{"compound": "baddeleyite-type HfO2", "system": "Y_Hf-S_O pair", "method": "HSE06", "remark": "S_O–Y_Hf(+7) may not be converged; a level of S_O–Y_Hf may be missing", "net magnetic moment of the defect with charge +7 [μB]": 0}